First-principles data

When a 2D slab of NiTe is calculated with vdW-DF2, the density of states within about 0.2 eV of the Fermi level is 1.100 states/eV per atom.
When CoCuAuNi2 in P4mm (1 + 1 superlattice) is calculated with DFT (r2SCAN), the volume is 12 Å³/atom.
We ran DFT-PBEsol on Co4HfZn in F-43m and found that its density of states within about 0.4 eV of the Fermi level is 1.236 states/eV per atom, its spin polarisation near the Fermi level is -43.04 %, its shear modulus (Hill average) is 77.63 GPa, its Young's modulus (Hill average) is 206.5 GPa, its elastic constant C11 is 288.8 GPa and its elastic constant C12 is 159.4 GPa.
When AgCu2I2Br2 in P-42m (2 + 2 superlattice) is calculated with PET-MAD-S 1.6 (machine-learned potential), the volume is 30 Å³/atom.
When Re2S2SeTe in P3m1 is calculated with r2SCAN+D3(BJ), the density is 8.923 g/cm³, the mean distance to the nearest neighbour is 2.460 Å, the lattice constant a is 3.297 Å, the lattice constant c is 12.72 Å and the mean distance from Re to its 6 nearest neighbours is 2.505 Å.
When I2Pb3Se2 in C2/m is calculated with GLLB-SC, the computed band gap is 2.3 eV.
We ran optB88-vdW on orthorhombic GePd and found that its computed band gap is 0.0 eV.
When MgNb2C in R-3m is calculated with OFR2, the volume is 16 Å³/atom.
We ran HSEsol+SOC on GeLu in Cmcm and found that its computed band gap is 0.0 eV.
We ran PET-MAD-S 1.6 (machine-learned potential) on BiHfSb in Pma2 (superlattice with a 2 + 2 repeat) and found that its formation energy is -0.2 eV/atom.
We ran MACE-MPA-0 (machine-learned potential) on Cu2GeZn2 in P-3m1 and found that its volume is 15 Å³/atom.
When CaCe3Se4 in Cmmm is calculated with DFT (r2SCAN) (remark: doubtful: it includes the strain energy of another functional's geometry), the formation energy is -2.0 eV/atom.
We ran mTASK on a 2D slab of ordered GeSe0.5Te0.5 (double layer, interlayer rotation 180°, Se at the Te top site) (remark: doubtful) and found that its electron affinity is 2.7 eV.
When Mg2Zn2S2SeTe in Pmm2 (1 + 1 superlattice) is calculated with PET-OMat-S (machine-learned potential), the formation energy is -0.9 eV/atom.
When CrV5 in Cmmm is calculated with DFT (r2SCAN), the density of states within about 0.4 eV of the Fermi level is 1.321 states/eV per atom.
We ran DFT (r2SCAN) on Ag2AlCl6FeI2 in P1 (superlattice with a 2 + 2 repeat) and found that its magnetic moment is 0.4 μB/atom.
We ran hybrid DFT (HSE06) on A15 SnV3 in Pm-3n and found that its computed band gap is 0.0 eV. In the lab, SnV3 (Pm-3n) shows a band gap of 0 eV (A15, a metal, no gap).
We ran MN15-L on AlTe in Fm-3m and found that its density of states within about 0.4 eV of the Fermi level is 0.417 states/eV per atom.
We ran DFT (LDA) on Mn2SiV in F-43m and found that its density of states within about 0.4 eV of the Fermi level is 1.355 states/eV per atom, its spin polarisation near the Fermi level is 27.64 % and its largest spin moment on one atom is 1.082 μB.
We ran AM05 on AgCdNaSe2 in P3m1 and found that its formation energy is -0.6 eV/atom.
When AsCaHMn in P4/nmm is calculated with SCAN+rVV10 (remark: doubtful: it includes the strain energy of another functional's geometry), the formation energy is -0.7 eV/atom.
When tetragonal perovskite KNbO3 is calculated with DD-RSH-CAM, the onset of strong absorption (10 per μm) is 4.822 eV, the reflectance at 589 nm is 12.94 %, the refractive index at 589 nm is 2.123, the extinction coefficient at 589 nm is 0.000, the refractive index at 193 nm is 2.817 and the extinction coefficient at 193 nm is 1.066. In the lab, KNbO3 (Amm2) shows a refractive index of 2.33 (at 633 nm).
When AgCo2 in I4/mmm is calculated with WC, the density of states within about 0.4 eV of the Fermi level is 0.905 states/eV per atom, the spin polarisation near the Fermi level is -61.39 %, the largest spin moment on one atom is 1.645 μB, the magnetocrystalline anisotropy (positive for an easy axis) is -0.046 meV/atom, the magnetocrystalline anisotropy per volume (positive for an easy axis) is -0.573 MJ/m³ and the orbital moment of the most magnetic element is 0.080 μB.
We ran DFT (r2SCAN) on AuCs2CuSeTe in Cm (superlattice with a 1 + 1 repeat) and found that its electron effective mass is 0.36 m_e.